## WMo3C4 [Pmm2]
MACE-MPA-0 (machine-learned potential) results
lowest optical phonon frequency at Γ (imaginary shown as negative): 134.8 cm⁻¹

## InSbO4 [F-43m]
PBEsol results
atomic volume: 29.3 Å³ per atom

## NbW2Mo9 [Immm], (010) biaxial strain, ε_∥ = +1.5%, ε_⊥ = 0
HISS results
DOS near E_F (about ±0.4 eV): 0.390 states/eV per atom
strain energy: 14.43 meV atom⁻¹
mean in-plane stress (negative in compression): 9.587 GPa

## Cd2HgZnS4 [P3m1]
LMBJ results
calculated band-gap energy: 1.94 eV

## PdCu2Ag [P4/mmm], at the lattice parameters of PdCu2In
r²SCAN results
remark: doubtful
DOS near E_F (about ±0.2 eV): 0.282 states/eV per atom

## W3S8O [Cmmm]
HSE06 results
DOS near E_F (about ±0.4 eV): 0.352 states/eV per atom

## Sr5OSe4 [I4/mmm], at 1 GPa
r²SCAN results
atomic volume: 27.9 Å³ per atom

## K2AgOI [P4/mmm]
HSE06 results
volumetric mass density: 4.036 g/cm^3
mean nearest-neighbour (NN) spacing: 2.679 Å
cell parameter a: 5.699 Å
cell length c: 4.167 Å
mean distance between the silver site and the 2 closest atoms: 2.084 Å

## SiSSe [Cc]
mBEEF results
atomic volume: 25.3 Å³ per atom

## SnCd2ZnO4 [Imma]
r²SCAN results
atomic volume: 13.4 Å³ per atom

## cubic BaF2 [Fm-3m], started as C2/m
RPA@r2SCAN results
E_form: -4.13 eV per atom
lab value: formation enthalpy -1200 kJ/mol (298 K)

## MoW3 [Immm], +1% biaxial strain in the (010) plane
HSE06 results
calculated band-gap energy: 0.00 eV

## Na2AlGaS4 [I-42m]
PBEsol results
single-crystal elastic constant C33: 136.8 GPa
single-crystal elastic constant C44: 15.33 GPa
Poisson's ratio (Voigt–Reuss–Hill average): 0.280
aggregate compressional wave velocity V_P: 4.628 km/s
aggregate shear-wave velocity V_S: 2.558 km/s
θ_D from the mean sound velocity: 315.2 K

## FrInO2 [I-42d], -1% uniaxial strain along [100]
r²SCAN results
strain energy: 0.425 meV atom⁻¹
σ (uniaxial, tension positive): -0.612 GPa

## AlB2-type HfB2 [P6/mmm]
r2SCAN+SOC results
DOS near E_F (about ±0.4 eV): 0.093 states/eV per atom

## NbPt3 [Fmmm]
HISS results
calculated band-gap energy: 0.00 eV